Simulation summary

LDA run on tetragonal GeP(110) surface in I4mm, slab thickness = 5.0 Å (remark: doubtful: it includes the strain energy of another functional's geometry) finished: surface energy σ = 0.65 J/m^2
HSE06 run on HgAsP, (11-20) film, about 9 Å thick (on the ordered crystal's own axes), with N for the outermost P finished: calculated smallest direct gap = 0.764 eV
HSE03 run on NiNbO4(100) surface in C2/m, slab thickness = 11.4 Å finished: DOS near E_F (about ±0.2 eV) = 0.103 states/eV per atom, electron spin polarization in an energy window around E_F = 96.91 %, maximum atom-resolved spin moment = 1.466 Bohr magnetons
LDA+U run on K2PuCl6(110) surface in C2/m, slab thickness = 11.7 Å (remark: doubtful: the cells may differ in a second way, such as a distortion that only some of them made, so their differences needn't come from the stated change) finished: conduction band minimum below the vacuum level = 5.69 eV
HSE06 run on NiAu2Zn(110) surface in P4mm, slab thickness = 4.0 Å (remark: doubtful: it includes the strain energy of another functional's geometry) finished: surface energy σ = 1.11 J/m^2
HSE06 run on ScZr4Se8 in R-3m, neutral native scandium interstitial (Sc_i), periodic cell with 26 atoms finished: DOS near E_F (about ±0.4 eV) = 0.383 states/eV per atom
HSE06 run on MnFe2Ni3(100) surface in P4/nmm, slab thickness = 7.0 Å finished: DOS near E_F (about ±0.2 eV) = 0.328 states/eV per atom, electron spin polarization in an energy window around E_F = -33.41 %, maximum atom-resolved spin moment = 4.227 Bohr magnetons
r2SCAN run on SrY4Pt4 in C2/m finished: atomic volume = 25.6 A^3/atom
HISS run on SrTcO3(100) surface in C2/m, slab thickness = 6.1 Å finished: conduction band minimum below the vacuum level = 2.07 eV
DSH run on ZnTa2O6 in Imm2, nitrogen substitutional on oxygen (N_O) (site 2 of 3), site fraction 1/24 (remark: doubtful) finished: calculated max. energy gap near E_F = 2.679 eV; vs experiment: undoped ZnTa2O6 (Pbcn): band gap = 4.36 eV
PBEsol+DMFT run on Ba3Ti2MnO9 in P-3m1, neutral oxygen vacancy defect (Vac_O) (next to 1 Mn and 1 Ti), periodic cell with 30 atoms finished: max. long-lived d moment (PM state) = 3.845 Bohr magnetons, largest instantaneous d-electron local moment = 3.936 Bohr magnetons
rSCAN run on Mg2La in P63/mmc, neutral La-on-Mg antisite (site 2 of 2), 36-atom cell finished: DOS near E_F (about ±0.4 eV) = 0.998 states/eV per atom
r2SCAN run on Heusler ZrRu2Sn, aluminum substitutional on tin (Al_Sn), site fraction 1/8 finished: DOS near E_F (about ±0.4 eV) = 0.268 states/eV per atom
HSE06 run on Co3NiCu2 in Pm finished: atomic volume = 12.1 A^3/atom
r2SCAN+SOC run on TiW4(100) surface in I4/m, slab thickness = 10.6 Å finished: electron work function = 4.41 eV
r2SCAN run on Ni3Pt5Si8Ge8 in I4/mmm finished: ΔE_f = -0.30 eV atom⁻¹
PET-OMat-S (machine-learned potential) run on Hf3ZrW4Ag4 in I4mm finished: atomic volume = 18.2 A^3/atom
r2SCAN+rVV10 run on PtTe in R-3m, molybdenum substitutional on platinum (Mo_Pt), site fraction 1/14 finished: cell parameter a = 3.975 Å, unit-cell parameter c = 20.22 Å, average bond length at the dopant site (6 nearest neighbors) = 2.669 Å, change in average atomic volume = 0.507 %
r2SCAN+D3(BJ)-ATM run on Sn7Ge9 in Cm, neutral tin vacancy defect (Vac_Sn) (site 4 of 7), 48-atom cell, Sn-rich growth conditions (remark: doubtful: it includes the strain energy of another functional's geometry) finished: formation energy = 2.51 eV
r2SCAN+D3(BJ) run on Sr2Sn in Pnma, (001) surface, 5.0 Å film finished: electron work function = 1.95 eV
HSE06 run on Fe3Co2Ni(110) surface in P4mm, slab thickness = 6.9 Å finished: DOS near E_F (about ±0.2 eV) = 0.260 states/eV per atom, electron spin polarization in an energy window around E_F = -17.18 %, maximum atom-resolved spin moment = 3.276 Bohr magnetons
r2SCAN+rVV10 run on CrPd2Au in P4/mmm, neutral gold-on-palladium antisite defect (Au_Pd), 32-atom supercell, referenced to the pure elements finished: formation energy = 0.06 eV
PBEsol run on Ba8CuGa2 in C2/m finished: atomic volume = 39.2 A^3/atom
r2SCAN run on UPtAl(10-10) surface in P-62m, slab thickness = 17.8 Å finished: DOS near E_F (about ±0.2 eV) = 0.929 states/eV per atom, electron spin polarization in an energy window around E_F = 42.34 %, maximum atom-resolved spin moment = 2.646 Bohr magnetons